Relaxed structures from a DFT study of the gas-phase reaction WCl5 + Si(OH)(NH2)3 → W(OSi(NH2)3)Cl4 + HCl; second reactant: a molecular model of a silanol on nitride, surface modeled: silicon nitride

They can include metastable forms and fragments. Learned potentials proposed many of the starting structures.

A free molecule (4 Cl, 6 H, 3 N, 1 O, 1 Si and 1 W atoms, doublet), relaxed in ωB97X-D3(BJ):
16
pbc="F F F"
W 0.294 1.015 -1.603
Cl 2.23 -0.307 -1.822
Cl -0.054 1.11 -3.837
Cl -1.583 2.333 -1.117
Cl 1.63 2.853 -1.296
N -1.817 -0.715 1.369
H -2.629 -0.266 0.974
H -1.928 -0.977 2.334
Si -0.345 -0.707 0.562
N 0.607 0.796 0.636
H 0.187 1.575 1.133
H 1.591 0.735 0.873
N 0.641 -1.991 1.028
H 0.239 -2.907 1.165
H 1.582 -2.051 0.665
O -0.645 -0.495 -1.062
